{"compound": "O5SeY2", "space_group": "Aem2", "method": "r2SCAN+D3(BJ)", "heat of formation [eV/atom]": -2.82}
{"compound": "CuCoPtPd", "space_group": "Pmmm", "method": "r2SCAN", "remark": "doubtful: it includes the strain energy of another functional's geometry", "heat of formation [eV/atom]": -0.10}
{"compound": "enargite AsCu3S4", "method": "r2SCAN", "remark": "doubtful: it includes the strain energy of another functional's geometry", "heat of formation [eV/atom]": -0.29, "measured": "formation enthalpy -179 kJ/mol (enargite, 298.15 K)"}
{"compound": "Sc3Zr3VBi2", "space_group": "P-62m", "method": "r2SCAN", "heat of formation [eV/atom]": -0.30}
{"compound": "YNiAg", "space_group": "Pmma", "method": "rSCAN", "remark": "doubtful: it includes the strain energy of another functional's geometry", "heat of formation [eV/atom]": -0.30}
{"compound": "CaSnTi2O6", "space_group": "P4mm", "method": "PBEsol", "heat of formation [eV/atom]": -2.77}
{"compound": "Lu5Cu4Al", "space_group": "P4/mmm", "method": "r2SCAN", "heat of formation [eV/atom]": -0.32}
{"compound": "La4AgPdSn8", "space_group": "Cm", "method": "vdW-DF-cx", "remark": "doubtful: it includes the strain energy of another functional's geometry", "heat of formation [eV/atom]": -0.67}